First-principles data

Crystal, Space group, Method, Result
tetragonal Ta3Nb4W, P4/mmm, r2SCAN meta-GGA, resistivity times mean free path along worst axis 5.16 ×10⁻¹⁶ Ω m²
rhombohedral PaHCl, R-3m, r2SCAN+rVV10, resistivity times mean free path along worst axis 575 ×10⁻¹⁶ Ω m²; spin polarisation of current -2 %
hexagonal Ta2Co3Si, P63/mmc, r2SCAN meta-GGA, resistivity times mean free path along worst axis 14.4 ×10⁻¹⁶ Ω m²; spin polarisation of current -18 %
tetragonal TiCoAl2, P4/mmm, r2SCAN meta-GGA, resistivity times mean free path along worst axis 20.6 ×10⁻¹⁶ Ω m²
Ba2AgIn3, Cm, r2SCAN meta-GGA, resistivity times mean free path along worst axis 44.5 ×10⁻¹⁶ Ω m²; spin polarisation of current 10 %
tetragonal Nb4N5, I4/m, r2SCAN meta-GGA, resistivity times mean free path along worst axis 35.0 ×10⁻¹⁶ Ω m²
monoclinic La3Cu4Ge2, C2/m, r2SCAN meta-GGA, resistivity times mean free path along worst axis 60.1 ×10⁻¹⁶ Ω m²
hexagonal ScMgAl, P63/mmc, r2SCAN meta-GGA, resistivity times mean free path along worst axis 31.6 ×10⁻¹⁶ Ω m²
tetragonal TlCu4S3, P4/mmm, r2SCAN meta-GGA, resistivity times mean free path along worst axis 81.3 ×10⁻¹⁶ Ω m²
orthorhombic Ba2In3Sn4, Cmce, r2SCAN meta-GGA, resistivity times mean free path along worst axis 49.3 ×10⁻¹⁶ Ω m²
La2Zn4In3Al, P-4m2, r2SCAN meta-GGA, resistivity times mean free path along worst axis 23.4 ×10⁻¹⁶ Ω m²
Ti3FeCu2Al3, P-62m, r2SCAN meta-GGA, resistivity times mean free path along worst axis 21.9 ×10⁻¹⁶ Ω m²
Zr2PdCu3In2, P-4m2, r2SCAN meta-GGA, resistivity times mean free path along worst axis 21.5 ×10⁻¹⁶ Ω m²
tetragonal Ba2Cu3AgAs4, P-4m2, r2SCAN meta-GGA, resistivity times mean free path along worst axis 59.2 ×10⁻¹⁶ Ω m²
orthorhombic Ca2Cu3In, Fmmm, r2SCAN meta-GGA, resistivity times mean free path along worst axis 16.3 ×10⁻¹⁶ Ω m²
tetragonal CaMg2Pd2, I4/mmm, r2SCAN meta-GGA, resistivity times mean free path along worst axis 16.3 ×10⁻¹⁶ Ω m²